Calculated properties

crystal & space group & system & theory & phonon thermal conductivity in the a direction inside one 100 nm grain [W/m·K] & κ$_L$ along b in a single 100 nm grain [W/m·K] & grain-interior phonon thermal conductivity parallel to c at 100 nm grain size [W/m·K] \\
\hline
SrMg$_2$Al$_2$N$_4$ & No. 8 & T/K = 300 & r2SCAN meta-GGA & 6.1 & 12 & 5.9 \\